DFT results

Q: What does r2SCAN give for tetragonal Cd6InSb in I4/mmm (remark: doubtful)?
A: The electronic DOS in a window of about ±0.2 eV centered on the Fermi energy is 0.419 states/eV per atom.

Q: What does PBEsol give for orthorhombic FeNi3 in Pmmn (under biaxial strain of -1% in the (001) plane)?
A: The electronic DOS in a window of about ±0.2 eV centered on the Fermi energy is 0.847 states/eV per atom, the spin polarization near the Fermi level is -58.80 %, the maximum atom-resolved spin moment is 2.696 Bohr magnetons, the E_strained − E_unstrained is 2.444 meV/atom and the average in-plane normal stress (+ tensile, − compressive) is -4.092 GPa.
As measured, unstrained FeNi3 (Cu3Au type (L1_2), Pm-3m) has an ordered moment of 2.97 μB (for Fe, 298 K, neutron diffraction and magnetization).

Q: What does LAK give for rhombohedral LaNiO3 in R-3c?
A: The electronic DOS in a window of about ±0.2 eV centered on the Fermi energy is 0.293 states/eV per atom.

Task: estimate the LAK result for trigonal AsB2Ga2N3 in P3m1.
Answer: electronic DOS in a window of about ±0.2 eV centered on the Fermi energy 0.219 states/eV per atom

Q: What does PBEsol+SOC give for UFeAs2 in P4/nmm (remark: doubtful)?
A: The electronic DOS in a window of about ±0.2 eV centered on the Fermi energy is 1.465 states/eV per atom and the maximum atom-resolved spin moment is 0.049 Bohr magnetons.

Q: What does HISS give for trigonal C2Nb3P2Sc in P3m1 (+0.5% uniaxial deformation along [1-100])?
A: The electronic DOS in a window of about ±0.2 eV centered on the Fermi energy is 0.178 states/eV per atom, the E_strained − E_unstrained is 0.280 meV/atom and the uniaxial stress (tension positive) is 1.450 GPa.

Task: estimate the r2SCAN result for rhombohedral MoO6TaV2 in R3 (under biaxial strain of +1.6% in the (0001) plane).
Answer: electronic DOS in a window of about ±0.2 eV centered on the Fermi energy 0.268 states/eV per atom, spin polarization near the Fermi level -62.30 %, maximum atom-resolved spin moment 1.855 Bohr magnetons, E_strained − E_unstrained 2.467 meV/atom and average in-plane normal stress (+ tensile, − compressive) 2.766 GPa

Q: What does PBEsol give for hexagonal Al2Cr in P6/mmm?
A: The electronic DOS in a window of about ±0.2 eV centered on the Fermi energy is 0.719 states/eV per atom.